Computed values

Ca2ZrPbO6 in R3 / r²SCAN / bulk modulus K 141 GPa
ordered AgBiSe0.5Te1.5 in C2/m / HISS / volume 28.9 Å³ per atom
AgNaF2 in P2_1/m, +1% uniaxial strain along [100] / DD-RSH-CAM / calculated energy band gap 5.58 eV
AlRhMg in P-62m / BLYP / volume 17.0 Å³ per atom